Crystal; Space group; Method; net magnetization [Bohr magnetons per atom]
chromium tetrafluoride (CrF₄); P2₁/c, monoclinic; HSE; 0.4
CaMnSiCO₆; R3, rhombohedral; HLE17; 0.5